Simulation summary

CsPbBrCl$_2$ perovskite [P4/mmm] by PET-OMat-S+D3(BJ) (machine-learned potential) -> cell volume per atom 38 Å^3/atom
In$_2$WO$_6$ (indium tungsten oxide) [P4$_2$/mnm], (001) surface plane, t$_{film}$ = 4.8 Å by DFT (PBE) -> average nearest-neighbor distance ⟨d$_{NN}$⟩ 1.980 Å, vertical distance between the film's topmost and bottommost nuclei 2.930 Å, min. internuclear distance 1.933 Å
ScHO$_2$ [Cmc2$_1$], 2D slab, number of layers: 1 by HSEsol -> calculated band gap 5.3 eV
wurtzite CdTe(10-10) surface [P6$_3$mc], t$_{film}$ = 11.8 Å by HSE06@PBE -> ionization potential 5.6 eV [experiment: CdTe (F-43m): ionisation energy 5.8 eV]
Mo$_2$SSe$_3$ [P3m1], substitutional I impurity at the Se site (I$_{\mathrm{Se}}$) (site 1 of 3), 1 of 12 replaced by PBE+D3(BJ) -> ΔE$_{sub}$ 1.4 eV
Co2NiSi6 [I4/mmm], (100) surface, 7.5 Å film by DFT (PBEsol) -> average nearest-neighbor distance ⟨d$_{NN}$⟩ 2.292 Å, vertical distance between the film's topmost and bottommost nuclei 5.902 Å, min. internuclear distance 2.247 Å
SrCaGe (strontium calcium germanide) [Pnma], (001) surface plane, t$_{film}$ = 18.4 Å by HSE06@PBE -> EA 2.2 eV
Mg2ZrTiS6 [R3], neutral Mg-on-Zr antisite, 40-atom cell by DFT (PBE) -> average outward relaxation of the first-neighbor shell around the defect 0.026 Å, maximum change in position of a host atom 0.132 Å
intermetallic AgCuNiSn(110) surface [F-43m], t$_{film}$ = 6.7 Å by DFT (PBE) -> workfunction 4.6 eV
intermetallic Sr$_2$Pd$_2$In [P-1], substitutional Hg impurity at the In site (Hg$_{\mathrm{In}}$), 1 of 6 replaced by DFT (r2SCAN) -> ΔE$_{sub}$ 0.3 eV
BaI$_2$ (barium iodide) [P31m], neutral I-site vacancy (V$_{\mathrm{I}}$) (4-fold site), 27-site supercell, μ_Ba at the Ba-rich limit by DFT (PBEsol) (remark: doubtful: it includes the strain energy of another functional's geometry) -> formation energy 0.5 eV
WMoSSe$_3$ [P3m1], neutral Mo-site vacancy (V$_{\mathrm{Mo}}$), 24-atom cell, μ$_i$ = μ$_i$(pure element) by rev-vdW-DF2 -> formation energy 4.8 eV